Calculated properties

With DFT-PBE, we obtain for orthorhombic AgCa₂Ga (Amm2, No. 38) a density of states within about 0.2 eV of the Fermi level of 0.803 states/eV per atom and a mean Fermi velocity of 4.231 10⁵ m/s.